First-principles data

Ca2Sb2O7 (Fd-3m), neutral Sb vacancy, 44-atom cell by TPSS → total magnetic moment per cell 5 μ_B, maximum site-projected spin moment 0.443 μ_B
CaWO4 (C2/c), Ti substituting for W, 1 in 4 by LDA+U → total magnetic moment per cell 2.001 μ_B, maximum site-projected spin moment 0.463 μ_B
tetragonal SrHfO3 (I4/mcm), Na substituting for Hf, 25% Na by PBEsol+SOC → total magnetic moment per cell 2.982 μ_B, maximum site-projected spin moment 0.454 μ_B, max. abs. orbital moment on a single atom 0.013 μ_B
Ca4IrO6 (R-3c), F substituting for O, 1 in 24 by DFT (r2SCAN) → total magnetic moment per cell 3 μ_B, maximum site-projected spin moment 0.480 μ_B
NiAs-type PtSn (No. 194), Fe_Pt, 1 in 16 by r2SCAN+rVV10 (remark: doubtful) → total magnetic moment per cell 2.277 μ_B
N7Sc4Y3 (No. 44), Si_N (site 3 of 7), 1 in 14 by DFT (r2SCAN) (remark: doubtful) → total magnetic moment per cell 0.260 μ_B, maximum site-projected spin moment 0.077 μ_B
zircon-type lutetium orthovanadate (No. 141), Yb_Lu, 1 in 6 by DFT (r2SCAN) (remark: doubtful) → total magnetic moment per cell 1 μ_B, maximum site-projected spin moment 0.936 μ_B
Br4RbSTa (No. 5), neutral V_Br (3-fold site), 28-atom cell by DFT (LDA) (remark: doubtful: the moment doesn't fit the electron count, so bands are partly filled on this k-mesh) → total magnetic moment per cell 0.869 μ_B, maximum site-projected spin moment 0.424 μ_B
CaTi2O4-type magnesium chromite, neutral V_O (next to 3 Cr and 2 Mg), 42-atom cell by DFT (PBEsol) (remark: not the ground state) → total magnetic moment per cell 36 μ_B, maximum site-projected spin moment 2.514 μ_B
AgAuCl6Fr2 (No. 139), neutral V_Cl (next to 1 Ag), 30-atom cell by DFT (r2SCAN) (remark: doubtful) → total magnetic moment per cell 0.106 μ_B, maximum site-projected spin moment 0.047 μ_B
scandium oxyorthosilicate (No. 141), neutral V_O (4-fold site), 32-atom cell by hybrid DFT (HSE06) (remark: doubtful) → total magnetic moment per cell 0.250 μ_B, maximum site-projected spin moment 0.019 μ_B
CdGa2O6Si (No. 164), neutral Cd_Ga, 40-atom cell by DFT (PBEsol) (remark: doubtful) → total magnetic moment per cell 0.375 μ_B, maximum site-projected spin moment 0.186 μ_B
GaIn3Se4 (No. 187), Sb_Se (site 1 of 4), 1 in 24 by DSH (remark: doubtful) → total magnetic moment per cell 1 μ_B
HfO6ScTa (No. 102), neutral V_Hf, 36-atom cell by DFT (PBEsol) → total magnetic moment per cell 3.909 μ_B, maximum site-projected spin moment 0.919 μ_B
WMoS2Te2 (P-3m1), Br substituting for Te (site 2 of 2), 6.25% Br by rVV10 (remark: doubtful) → total magnetic moment per cell 0.147 μ_B, maximum site-projected spin moment 0.031 μ_B
Hg3SeTe3Zn (No. 160), Bi_Te (next to 4 Hg), 1 in 12 by hybrid DFT (HSE06) (remark: doubtful) → total magnetic moment per cell 0.250 μ_B, maximum site-projected spin moment 0.070 μ_B
IrCoGa2 (P4/mmm), Rh substituting for Co, 1 in 8 by DFT (r2SCAN) (remark: doubtful) → total magnetic moment per cell 4.894 μ_B
PuP (Fm-3m), S substituting for P, 1 in 16 by hybrid DFT (HSE06) → total magnetic moment per cell 79.68 μ_B, maximum site-projected spin moment 4.936 μ_B
AgF6Ru (No. 163), O_F, 8.33% O by TM → total magnetic moment per cell 3 μ_B, maximum site-projected spin moment 2.011 μ_B
Al5InP3Sb3 (No. 156), neutral V_P (site 1 of 3), 48-atom cell by DFT (PBEsol) (remark: doubtful) → total magnetic moment per cell 0.376 μ_B, maximum site-projected spin moment 0.041 μ_B
Al2B4N5P (P1), C substituting for N (site 2 of 3), 1 in 15 by DFT (LDA) → total magnetic moment per cell 0.938 μ_B, maximum site-projected spin moment 0.142 μ_B
KMgSiTe4Tl (No. 23), Ag_Mg, 1 in 4 by r2SCAN+D3(BJ) → total magnetic moment per cell 0.977 μ_B, maximum site-projected spin moment 0.101 μ_B
stannite Cu2CdSnS4 (I-42m), Mn substituting for Sn, 1 in 4 by DFT (r2SCAN) → total magnetic moment per cell 3 μ_B, maximum site-projected spin moment 3.886 μ_B
Cs2F6GaRb (No. 225), Se_F, 1 in 18 by vdW-DF2 → total magnetic moment per cell 1.013 μ_B, maximum site-projected spin moment 0.512 μ_B